First-principles data

formula, symmetry, theory, result
Ti3Ni4As4, I-42m, r²SCAN, elastic stiffness C11 225 GPa; elastic stiffness C12 104 GPa; elastic stiffness C13 102 GPa; elastic stiffness C33 225 GPa; elastic stiffness C44 82.1 GPa; elastic stiffness C66 88.4 GPa
Cs3Sc(AsO4)2, P-3m1, r²SCAN+SOC, VB spin splitting 0.00 meV; linear-in-k valence-band spin-splitting parameter 0.00 eV Å; conduction-band spin splitting Δ_c 0.00 meV; SOC-induced spin-splitting parameter α (conduction band) 0.00 eV Å